[r2SCAN on r2SCAN+rVV10 geometries] brookite TiO₂(100) (Pbca, free-standing slab, 6 cation layers), indexed on a 9.2 × 5.4 × 5.1 Å cell, with 1 × (3 O replaced by 2 N) on each face per 28 Å² cell (remark: not checked against measurements): γ_surf (mean of both faces, relative to the crystal and free NH3 and H2O at 0 K) = 3.82 J/m2, energy to replace 3 O of the bare film with 2 N, using NH₃ and producing H₂O (negative if favored) = 4.633 eV, abs(E_vac(top face) − E_vac(bottom face)) = 0.00 eV
[r2SCAN+rVV10] Zr(NMe2)4 adsorbed on β-Si3N4(0001) with 6.0 NH2 and 6.0 NH per nm², coverage 0.67 per nm², intact (remark: not checked against measurements): adsorption energy, defined as E(adsorbate/surface) − E(surface) − E(free adsorbate) = -0.94 eV
[r²SCAN] amorphous In-Ga-Zn-O (In:Ga:Zn = 2:1:2), O atom (bonded to 2 Ga and 1 Zn; 3.26 Å from the defect) at interstitial H (charge +1; as a hydroxyl; nearest metals Ga at 2.3 Å, Ga at 2.5 Å, Zn at 2.7 Å, Ga at 3.3 Å and In at 3.3 Å) (remark: not checked against measurements; a learned potential made the glass; includes a lasting rearrangement of the glass; without the cell's charged background, about 0.2 eV higher per unit of positive charge; with the core hole its sign may differ): initial-state chemical shift of the O 1s binding energy from its mean in the defect-free film = 0.20 eV, defect-induced initial-state shift in the O 1s binding energy of the same atom = 0.29 eV
[r²SCAN] interstitial H near the Si₄O₅N₂/Si(001) interface, 1.3 Å into the Si from interface 1, bonded to 1 Si at charge +1, bonded to 1 Si at charge -1 (remark: one site in one model; includes a wider rearrangement of the stack; not converged with the cell's size; its depth differs with its charge; the same calculation in HSE06 missed its lab check): Fermi energy relative to the Si VBM at which charge states +1 and -1 are equally stable = 0.24 eV
[rev-vdW-DF2] (101) surface of α-cristobalite SiO₂ with 4.9 Q³ silanols/nm², band of the antisymmetric Si-C stretch of CH3 bonded to Si (mixed with the skeletal bend at Si bonded to two C, Cl and O; rock of CH3 bonded to Si; one mode per cell) at the reacting site after the step O-H* + SiMe3Cl → O-SiMe2Cl* + CH4, 1.6 nm² cell (remark: not checked against measurements; the product may have lower forms): infrared intensity per cell for polarization perpendicular to the surface = 1.0 km/mol
[transition-state theory on r2SCAN+rVV10] bare W(110) surface, MoCl5 adsorbed on a full inhibitor layer of pyridine (bound by pyridine → C5H4N* + ½ H2; 4.7 per nm²), 1.48 nm² cell (remark: not checked against measurements; each molecule is taken to wait as the bound ion; the adsorbed precursor is ionized, so this holds only at about one per cell; with estimated vibrations): Ea(molecular desorption, 400 °C) in the Arrhenius rate law = 2.13 eV, base-10 logarithm of the Arrhenius A factor for non-dissociative desorption in s⁻¹ at 400 °C = 16.8, decadic logarithm of the molecular desorption rate constant in s⁻¹ at 250 °C = -3.7, decadic logarithm of the molecular desorption rate constant in s⁻¹ at 400 °C = 0.9, decadic logarithm of the molecular desorption rate constant in s⁻¹ at 550 °C = 3.8
[r2SCAN on r2SCAN+rVV10 geometries] gaseous diethyltellurium (TeEt2), C atom (bonded to 3 H and C; one of 2 alike), isolated molecule: atoms-in-molecules (AIM) charge on C in the ground state = 0.00 e, final-state partial charge on C from Bader analysis, including the charge of the core hole = -1.11 e
[rev-vdW-DF2] adlayer of Me-amd on Ni/Si-terminated NiSi(010) (axes b < a < c), 1.73 nm² cell, Me-amd: N,N'-dimethylacetamidinate (remark: not checked against measurements; a forced packing, past saturation): integral formation energy per adsorbate at 4.0 nm⁻² coverage, vs. CH₄(g), NH₃(g) and H₂(g) = 3.33 eV
[transition-state theory on RPBE] a single Mo adatom on Co(0001) with W in a quarter of its top layer (remark: not checked against measurements; the added element's arrangement is assumed): hopping rate per path in the easiest direction at 25 °C = 1600 s⁻¹, hopping rate per path in the easiest direction at 100 °C = 120000 s⁻¹, hopping rate per path in the easiest direction at 250 °C = 1.6e+07 s⁻¹, hopping rate per path in the easiest direction at 400 °C = 2.5e+08 s⁻¹
[r²SCAN] boron nitride (F4̄3m), Na_B defect (remark: the spin is unsure): unpaired electron number in the q = 0 state = 2, unpaired electron number in the q = -1 state = 1, unpaired electron number in the q = -2 state = 0.0
[r2SCAN+rVV10//rev-vdW-DF2] reaction SiHCl* → SiCl* + H* on Si-terminated ZrSi2(021) (axes c < a < b) (remark: not checked against measurements): reaction energy at infinite separation of the adsorbed species = -0.66 eV
[LAK ΔSCF on r2SCAN geometries] m-phase HfO₂(001) contacted on both sides by Ti₃AlC(001), C atom (bonded to 6 Ti at 2.02 to 2.10 Å; 2.9 Å from the defect's centre; 2.0 Å into the electrode from the electrode's outer plane) at interstitial H (4.1 Å into the electrode from the electrode's outer plane) in a stack (remark: atoms' shifts narrowly missed their lab check; one small model of the interface; the stack's own moments are left out): ΔBE (C 1s, same atom, with defect minus without) = 0.02 eV
[CCSD(T)//ωB97X-D3(BJ)] gas-phase dissociative electron attachment e⁻ + SnCl(OEt) → Sn(OEt) + Cl⁻ (remark: not checked against measurements): thermodynamic energy threshold E_thr at 0 K = 0.64 eV
[r2SCAN+rVV10] amorphous Si2N2O, one H2 molecule, at one cell's bottleneck, in a ring of 6 Si, 2 N and 4 O atoms, centred 1.97 Å from the nearest atom of the undisturbed glass, closest contact H to O 2.13 Å, at the transition state (remark: a learned potential made the glass): highest harmonic vibrational wavenumber of the guest in the rigid glass = 4500 1/cm, rigid-host harmonic frequency ω of guest mode 2 (in descending order of frequency) = 1070 1/cm, guest harm. vib. freq. (3rd highest, glass fixed) = 650 1/cm, harmonic vibrational frequency of the guest's 4th highest mode with the glass atoms frozen = 570 1/cm, harmonic vibrational frequency of the guest's 5th highest mode with the glass atoms frozen = 470 1/cm
[rev-vdW-DF2//r2SCAN+rVV10] initially bare Si(100), with buckled dimers (p(2×2)), after adsorbing 5.1 HCl per nm², removal of one surface atom as SiCl4(g), 1.18 nm² cell (remark: not checked against measurements; a rebuilt layer, which a real surface needn't reach; an upper bound): lowest removal energy found among the sites, with any ligands supplied by the surface = 3.79 eV
[PBEsol on r2SCAN geometries] hafnium oxide, oxygen recoil atom, monoclinic baddeleyite structure, axes a < b < c, β = 99°, bonded to 3 Hf, 192-atom cell at 0 K, kicked about 3° off the line of one of its bonds, away from that neighbour, 33° from pointing at a bonded neighbour, 112° from the c axis, on a line that passes 1.0 Å from the O atom 2.3 Å ahead, one trajectory after a recoil of 29.7 eV (remark: not checked against measurements): excess potential energy ΔE_pot over the pristine lattice at the trajectory's highest-energy snapshot = 20.46 eV
[ωB97M-V/C-PCM//B3LYP-D4] the aqueous cleavage of the Si-N bond of Si(NH2)2(OH)-NHSiH3 (a cluster model of silicon nitride) by HF with HCl, 3 further explicit waters, etchant at 1 mol/L, its parts already together, associative path (remark: this method missed its lab check; in ωB97M-V/SMD it lies below a neighboring minimum, so is no barrier from that side): Gibbs free energy change at 25 °C from the isolated reactants to the third transition state (transfer of hydrogen) = -78.8 kJ mol⁻¹
[r2SCAN+rVV10//rev-vdW-DF2] reaction Ti(CH3)2Cp2* + H* → Ti(CH3)Cp2* + CH4* on Si-terminated C54-TiSi2(111) (remark: this method puts whole depositions too far uphill): reaction energy at infinite separation of the adsorbed species = -0.94 eV
[harmonic transition-state theory on RPBE//rev-vdW-DF2] surface reaction SiF₂_ads → SiF_ads + F_ads on single-crystal Mo(110): log10(kf/s⁻¹) at 200 °C = 9.3, log10(kf/s⁻¹) at 300 °C = 9.9, log10(kf/s⁻¹) at 400 °C = 10.2, log10 of the backward rate constant in site⁻¹ s⁻¹ at 300 °C and unit coverages = 6.7, log10 of the reactive sticking coefficient at 300 °C = 0.0
[CCSD(T) with measured sublimation enthalpies and rev-vdW-DF2's formation energy of the solid] reaction 2 RuCp2(g) + 9 SiH2Cl2(g) → Ru2Si3(s) + 4 CpH(g) + 6 SiHCl3(g) + 4 H2(g): ΔH_rxn(298 K) = -3.11 eV
[LAK] O vacancy in an a-Al₂O₃ stack contacted on both sides by TiN(001) electrodes, 3.8 Å from the electrode's outer plane at interface 1, in the amorphous Al2O3, at a site bonded to 3 Al, 8.6×10¹³ per cm² (remark: one site in one model; includes a wider rearrangement of the stack; another form of the defect shifts it differently; only its sign was checked against measurements): change in the barrier to electrons at the gate electrode (positive when the effective work function goes up) = 1.09 eV
[HSE] Lu₃Pd₄ (R3̄), r2SCAN structure: ⟨vF⟩ = 5.90 ×10⁵ m/s
[r2SCAN + Landauer transport] asymmetric (6̄ 6 5)/(7̄ 7 1) boundary in a 24.7° [110] tilt bicrystal of CsCl-type NiAl (remark: this method missed its lab check on pure metals' clean boundaries; a lower structure may exist; a form of nearly equal energy has another resistance): area-specific resistance = 0.771 fΩ m², mean electron reflectivity seen from the (6̄ 6 5) grain = 45.8 %, mean electron reflectivity seen from the (7̄ 7 1) grain = 43.8 %, areal Landauer conductance = 0.5809 ×10¹⁵ S/m²
[r2SCAN+rVV10] polar o-phase of Hf₀.₅Zr₀.₅O₂ (Pca2₁), (111) film at +3% biaxial strain, one quasi-random Hf16Zr16O64 cell, single domain, axis 1 the long one and 3 along the polarization as counted from fluorite (remark: not checked against measurements): second-order elastic constant C11 = 248 GPa, second-order elastic constant C22 = 367 GPa, second-order elastic constant C33 = 369 GPa, second-order elastic constant C23 = 103 GPa, second-order elastic constant C13 = 54 GPa, second-order elastic constant C12 = 76 GPa